First-principles data

GGA-PBEsol gives HfNbO₆Pb₂ [I4mm] a formation energy from the elements of -2.28 eV atom⁻¹.
GGA-PBE gives La2CoPtSi2 [Pmmn] a formation energy from the elements of -0.83 eV atom⁻¹.
LDA predicts that C₂InMgP₂ [Pmm2] (at the lattice parameters of MgInB₂C₂) has a DOS near EF (about ±0.2 eV) of 0.410 states/eV per atom.
GGA-PBE gives InGaAlN3 [Cm] (+2.4% uniaxial strain along [100]) a V/N of 12.8 Å³/atom.
LDA predicts that ordered Hg₀.₅Zn₀.₅Te [P-4m2] has a lowest optical phonon frequency at Γ (imaginary shown as negative) of 32.01 cm^-1.
HSE06@PBE predicts that Al₂HfO₆Pb [P4/mmm] has a calculated minimum direct band gap of 4.092 eV.
GGA-PBE predicts that CoH₅LiSc [P4/nmm] (+3% isotropic strain within the (001) plane) has a strain along the (001) plane normal of -1.195 %.
GGA-PBEsol gives delta-WN [P-6m2] (at 4 GPa) a calculated band gap of 0.00 eV.